Relaxed structures from a DFT study of a free-standing (110) film of 8 cation layers cut from polar orthorhombic (Pca21) HfO2; polar axis c, with 1 × (O added as a peroxide) on each face per 36 Å² cell

They can include metastable forms, forms that only their symmetry keeps from distorting, and reference structures, such as a clean host or a free molecule. Many lattices were held, and may come from another functional. Learned potentials proposed many of the starting structures, and made any amorphous part.

A film (16 Hf and 34 O atoms), relaxed in r2SCAN+rVV10:
50
Lattice="5.0381 0 0 0 7.2419 0 0 0 28.9" pbc="T T F"
O 2.303 2.236 7.017
O 2.689 1.069 7.827
O 0.006 5.265 7.923
O 2.435 5.351 8.148
Hf 1.278 3.568 8.228
Hf 1.166 6.948 8.417
O 0.284 1.672 8.578
O 2.938 3.23 9.381
Hf 3.761 5.152 9.664
Hf 3.753 1.473 9.852
O 2.476 7.051 10.044
O 0.439 3.965 10.093
O 4.994 6.827 10.086
O 5.006 1.747 11.522
O 3.015 4.684 11.559
O 2.485 1.885 11.694
Hf 1.241 0.063 11.824
Hf 1.251 3.565 11.92
O 0.534 5.496 12.415
O 3.058 7.003 12.867
Hf 3.758 1.707 13.364
Hf 3.755 5.195 13.476
O 5.027 3.368 13.624
O 0.538 0.637 13.712
O 2.508 3.498 13.756
O 5.027 5.529 15.145
O 3.057 1.148 15.189
O 2.508 5.659 15.275
Hf 1.236 3.831 15.424
Hf 1.239 0.078 15.537
O 0.538 2.024 16.032
O 3.055 3.531 16.484
Hf 3.77 5.462 16.98
Hf 3.761 1.722 17.078
O 5.005 7.142 17.206
O 0.497 4.344 17.342
O 2.488 0.038 17.379
O 2.474 2.201 18.816
O 2.96 5.06 18.807
O 4.995 1.977 18.856
Hf 1.234 0.313 19.048
Hf 1.243 3.876 19.236
O 0.419 5.798 19.518
O 2.807 0.113 20.318
Hf 3.686 2.08 20.485
Hf 3.798 5.46 20.673
O 4.955 3.676 20.752
O 2.526 3.764 20.979
O 0.172 0.718 21.074
O 4.824 6.793 21.883
